Calculated properties

formula; system; functional; remark; d(N–Si) at the transition state for the bond being cleaved [Å]; ν_imag of the transition state (magnitude, slab frozen) [cm⁻¹]; total net Bader charge of the adsorbed species in the TS geometry [e]; zero-point energy contribution to the forward activation barrier [eV]
formation of N(CH3)2* and SiI2* from SiI2N(CH3)2* on (10-11)-oriented hexagonal MoSi2 with a terminating Si layer; -; rev-vdW-DF2; the barrier may be too low, as DFT didn't follow the whole path; 2.82; 71; -0.76; -0.04
formation of SiH3* and iPr-AMD* from SiH3N(C(CH3)(NCH(CH3)2))(CH(CH3)2)* on δ-Ni2Si(100) terminated by nickel (unit cell edges b < a < c); iPr-amd: N,N'-diisopropylacetamidinate; rev-vdW-DF2; it probably has a faster way to split; 2.89; 140; -0.43; -0.01